compound  system  theory  remark  result
substitutional W on one Si site 2.5 Å below the Si-terminated (112) surface of tetragonal MoSi₂  -  BEEF-vdW on rescaled rev-vdW-DF2 geometries  the same calculation in rev-vdW-DF2 missed its lab check on pure metals  energy to replace one silicon atom with tungsten using the elemental solids as reservoirs 2.11 eV; E_segr from a like site at 4.4 Å depth to this site (negative if exothermic) -0.39 eV
amorphous InGaZnO₄  In atom (bonded to 5 O; 3.60 Å from the defect) at an O vacancy holding two H (charge 0; as two H on metals; the missing O was bonded to 2 In, 1 Ga and 1 Zn; nearest metals Ga at 2.1 Å, In at 2.2 Å, Zn at 2.3 Å, In at 2.5 Å and Zn at 3.2 Å)  LAK on r²SCAN geometries  such values missed their lab check, which had only other elements; a learned potential made the glass  C_Q (e²qQ/h) of ¹¹⁵In 137 MHz
reaction of aqueous OH⁻ with the arsenic-doped oxide model cluster Si(OH)₃-OAs(OH)₂ that breaks the Si–O bond  3 added explicit waters, c(etchant) = 1 mol/L, along the associative path  ωB97M-V/SMD//B3LYP-D4  this method missed its lab check  electronic energy of the pre-reaction complex with respect to the separated reactants -97.6 kJ mol⁻¹; electronic energy of the first transition structure (Si–O formation accompanied by H transfer) measured from the reactants at infinite separation -56.8 kJ mol⁻¹; electronic energy ΔE of the addition intermediate referenced to the free reactants -81.2 kJ mol⁻¹; electronic energy change from the isolated reactants to transition state 2 (Si-O bond dissociation) -66.6 kJ mol⁻¹; product complex (PC) electronic energy relative to infinitely separated reactants -96.8 kJ mol⁻¹
clean (110) surface of molybdenum  MoO2Cl2 adsorbed on a full inhibitor layer of 1-hexyne (bound by BuCCH → C6H9* + ½ H2; 5.9 per nm²), less one molecule per cell,, surface cell area 1.54 nm²  r²SCAN+rVV10  not checked against measurements; it binds more strongly between the inhibitors  non-dissociative adsorption energy (negative if bound) -0.64 eV
Ruddlesden-Popper Sr2TiO4 with 2 La for Sr and 2 Sc for Ti in 4 formula units  lowest arrangement found, stress-free, space group Pc, the ideal Ruddlesden-Popper cell's axes a ≤ b  r²SCAN+rVV10  this method missed its lab check  soft-mode frequency along the a axis 150 cm⁻¹; frequency of the b-polarised soft phonon 150 cm⁻¹; frequency of the soft mode polarized along c 208 cm⁻¹; soft-mode fraction of the ionic dielectric constant along a 0.20; soft-mode fraction of the ionic dielectric tensor component ε_ion,bb 0.20; fractional soft-mode contribution to ε_ion along c 0.28
clean (111) surface of platinum  reaction MoCl5 → MoCl4* + Cl* at a full inhibitor layer of bis(dimethylamino)dimethylsilane (bound by SiMe2(NMe2)2 → SiC6H17N2* + ½ H2; 1.2 per nm²), less one molecule per cell,, surface cell area 1.67 nm²  rev-vdW-DF2//r²SCAN+rVV10  not checked against measurements  ETS − E(separated reactants) -2.68 eV; ΔETS, inhibited minus uninhibited surface, each at its best site -0.33 eV; ΔE_rxn (separated reactants → adsorbed products) -2.83 eV
a 5-atom Au cluster on bare TiN(111), ending in Ti  lowest flat-lying form  PBEsol  includes a change of the slab's own moment; the slab's magnetism may be an artefact  d_min(Au-Au) in the cluster 2.94 Å; shortest distance to a surface Ti atom 2.64 Å; Bader net charge on the supported cluster (positive = electron-deficient) -3.70 e; cluster net spin magnetic moment from Hirshfeld analysis 0.0 μ_B; cluster–substrate binding energy excluding the relaxation of the detached cluster (positive = bound) 15.05 eV
the gas-phase dissociative electron attachment e⁻ + Sn(SH)4 → Sn(SH)3 + SH⁻  -  ωB97M-V//ωB97X-D3(BJ)  not checked against measurements  0 K thermochemical threshold energy 0.62 eV